Computed values

Formula & Symmetry & Method & Remark & Energy of mixing from GaAl and TlAl in the R-3m structure [meV/atom] \\
\hline
TlGaAl2 & P2/m & GGA-PBEsol & doubtful & 62.60 \\